When the (11-20) surface of CsAcSSe [R3m] (6.7 Å film) is calculated with DFT-PBEsol, the specific surface energy is 0.6 J/m2.

When a (010)-oriented ordered CaGa1.5Al0.5 surface [No. 8] (9.0 Å film) is calculated with DFT-PBEsol, the specific surface energy is 1.0 J/m2.